{"formula": "gaseous VCl3I", "case": "name: trichloroiodovanadium", "xc": "binary-encounter-Bethe (BEB) theory on Hartree-Fock orbitals with an ωB97M-V threshold", "remark": "not checked against measurements; its ionization threshold is unsure; Hartree-Fock's electronic state may differ from DFT's", "total electron-impact ionization cross section Q_ion(10 eV) [Å²]": 0.134, "total electron-impact ionization cross section Q_ion(12 eV) [Å²]": 0.728, "total electron-impact ionization cross section Q_ion(15 eV) [Å²]": 2.48, "total electron-impact ionization cross section Q_ion(20 eV) [Å²]": 6.69, "total electron-impact ionization cross section Q_ion(30 eV) [Å²]": 11.9, "total electron-impact ionization cross section Q_ion(50 eV) [Å²]": 15.8}
{"formula": "amorphous SiO₂ at a coverage of 4.1 OH/nm² after conversion of one O-H* site to O-Ru(CO)₃(tmm·H)* by Ru(tmm)(CO)₃ with no gaseous byproduct", "case": "reaction Ru(CO)3(tmm·H)* + H2 → Ru(CO)2(tmm·H)(H2)* + CO, 1.45 nm² periodic slab model", "xc": "HSE06-D3(BJ)//r2SCAN+rVV10", "remark": "not checked against measurements; a lower path may exist; one patch of a glass that a learned potential made; the ligand could probably leave far faster unaided; the slab has a lower form", "activation barrier relative to the adsorbed state [eV]": 1.44, "TS energy relative to separated reactants [eV]": 1.33}
{"formula": "ZnGaInO₄", "sg": "P2/m", "case": "O-site Se (Se(O)), cation-ordered structure, O site coordinated by 1 Ga + 3 In, average distance 2.15 Å, total magnetic moment 0 μB for q = +6 and 1 μB for q = +5, metastable configuration for q = +6", "xc": "HSE06", "remark": "it has rearranged away from the named sites; the same atoms are lower as another defect; a lower electronic state was found; one charge is never the lowest (negative U); an unsure charge correction; one vibration describes it poorly; such values missed their lab check", "Huang–Rhys S of the final charge state +6 after a vertical transition at the geometry of charge state +5": 56, "effective phonon frequency ħΩ for charge state +6 in the +6/+5 configuration coordinate diagram [meV]": 44, "effective phonon frequency ħΩ for charge state +5 in the +6/+5 configuration coordinate diagram [meV]": 24}
{"formula": "clean (100) surface of TiN", "case": "reaction Ru(chd)(CO)3 → C9H7O3Ru* + H* (by C-H scission, on the surface's metal atoms; Ru(chd)(CO)3 = tricarbonyl(1,3-cyclohexadiene)ruthenium) at a full inhibitor layer of butylphosphonic acid (bound by BuPO3H2 → PC4H10O3* + ½ H2; 5.6 per nm²), 1.78 nm² periodic slab model", "xc": "rev-vdW-DF2//r2SCAN+rVV10", "remark": "not checked against measurements; a surface atom is drawn up, over an unknown barrier; from a constrained structure, not a true saddle; its electronic state is in doubt", "TS energy relative to separated reactants [eV]": 9.67, "activation barrier relative to the adsorbed state [eV]": 9.99, "change in transition-state energy on inhibition, inhibited minus uninhibited, most favourable site on each surface [eV]": 9.53}
{"formula": "P-4m2 Si₃Ge with 12.5% P substitution on the Ge sublattice (1.5×10²¹ cm⁻³)", "case": "long-range-ordered alloy, regularly spaced neutral dopants, constrained to the pristine r2SCAN cell, no SO coupling", "xc": "TASK on r2SCAN geometries", "remark": "not checked against measurements", "rigid-band Fermi level above the CBM of the pristine host at the same electron density [eV]": 0.611, "DOS(EF) of the pristine host under equivalent rigid-band electron doping [per eV per cm³]": 6.1e+21}
{"formula": "Al substituting for Si at the (110) twin boundary in MnP-type NiSi", "case": "one solute atom per 0.68 nm²", "xc": "PBEsol", "remark": "not checked against measurements", "lowest segregation energy, referenced to a substitutional site in bulk NiSi (negative values favour segregation) [eV]": -0.29}
{"formula": "the aqueous conversion of [Al(C4H4O4)(H2O)5]⁺ (octahedral, singlet, ligand bound by 1 carboxyl O) to [Al(C4H4O4)(H2O)4]⁺ (octahedral, singlet, ligand bound by 2 carboxyl O)", "case": "balanced by liquid water; ligand, in any protonation state: succinate", "xc": "ωB97M-V/SMD//B3LYP-D4 with no outer waters", "remark": "not checked against measurements", "standard-state Gibbs free energy change (25 °C) [kJ/mol]": 2.1}
{"formula": "oxidative addition RhCl(PF₃)₂(g) + Si₂H₆(g) → Rh(SiH₃)₂Cl(PF₃)₂(g)", "xc": "ωB97M-V//ωB97X-D3(BJ)", "remark": "this method missed its lab check on transition metals' reaction enthalpies; the bond is only partly broken in the product", "ΔH_rxn at 298 K [kJ/mol]": -134.8, "ΔG of reaction at 100 °C and 1 bar [kJ/mol]": -68.1, "ΔG of reaction at 200 °C and 1 bar [kJ/mol]": -49.7, "ΔG of reaction at 300 °C and 1 bar [kJ/mol]": -31.5, "ΔG of reaction at 400 °C and 1 bar [kJ/mol]": -13.3}
{"formula": "O-deficient, Ca-doped monoclinic Hf₀.₅Zr₀.₅O₂ (P21/c), 6.25% of cation sites holding Ca and 3.12% of O sites empty for charge neutrality", "case": "epitaxially strained to the (111) plane of the polar phase at 0% biaxial strain, in its own lowest-energy orientation, single Hf₁₅Zr₁₅Ca₂O₆₂ SQS", "xc": "r2SCAN+rVV10", "remark": "the monoclinic phase is strongly distorted", "ECN of O": 3.2, "d_mean(O), bond length [Å]": 2.127}
{"formula": "BuOH adsorbed on hydroxylated α-Al2O3(0001), with 15.3 bridging OH per nm²", "case": "adsorbed without dissociation, 0.73/nm²", "xc": "RPBE-D3//r2SCAN+rVV10", "remark": "not checked against measurements", "adsorption energy E_ads (negative = exothermic) [eV]": -0.90}
{"formula": "0°-aligned GaS bilayer with one layer shifting laterally from AbbA BccB to AbbA CaaC registry", "case": "stacking order: bottom → top, anions: uppercase", "xc": "r2SCAN+rVV10", "in-plane lattice parameter a constrained to the monolayer value [Å]": 3.576}
{"formula": "isolated system of one neutral bromine atom and one neutral antimony atom", "case": "pair energy minus the sum of the isolated-atom energies, lowest state found", "xc": "scalar-relativistic CCSD(T)", "remark": "not checked against measurements", "potential energy of interaction with the atoms 1 Å apart [eV]": 213.5, "potential energy of interaction with the atoms 1.1 Å apart [eV]": 139.7, "potential energy of interaction with the atoms 1.2 Å apart [eV]": 93.43, "potential energy of interaction with the atoms 1.3 Å apart [eV]": 62.93, "potential energy of interaction with the atoms 1.4 Å apart [eV]": 42.12, "potential energy of interaction with the atoms 1.5 Å apart [eV]": 27.67}
{"formula": "*SiHI₃ → *SiI₃ + *H on CoSi₂(111) (Si-terminated)", "xc": "RPBE//rev-vdW-DF2", "remark": "the saddle is mainly another motion than the bond's breaking", "transition-state energy relative to the gas-phase reactant [eV]": 0.75}
{"formula": "clean Ru(0001)", "case": "trihydrido(trimethylamine)aluminium adsorbed, 1.01 nm² surface unit cell, gas-phase pressure of 10 Pa", "xc": "transition-state theory on rev-vdW-DF2//r2SCAN+rVV10", "remark": "this method missed its lab check on desorption", "common logarithm of the fraction of sites occupied by the intact molecule at equilibrium at 250 °C, disregarding reactions": 0.0}
{"formula": "β-ZrF₄(100) plus one ZrF₄ formula unit", "case": "ligand transfer F* + Hacac → acac* + HF, which hands acac to the added Zr atom (originally bonded to 6 F), in-plane supercell area: 1.54 nm2", "xc": "r2SCAN+rVV10", "remark": "not checked against measurements", "adsorption energy of the reactant in the initial state, negative when bound [eV]": -1.68, "ΔE_rxn (separated reactants → separated products, lowest-energy surface configuration found) [eV]": -0.85}
{"formula": "AlH(CH₃)I* → AlHI* + CH₃* on Al-terminated Al₃Ti(110)", "xc": "rev-vdW-DF2", "remark": "this method missed its lab check; the top lies below the separated reactants or products", "activation energy from the adsorbed reactant [eV]": 0.40, "transition-state energy relative to the gas-phase reactant [eV]": -1.53}